Simulation summary

When ZnTe:P (N_P = 10^17.65 cm⁻³, T_growth = 450 °C, anion share = 0.35) is calculated with HSE (33% exact exchange) with Kumagai-Oba correction, the acceptor binding energy is 0.0447 eV.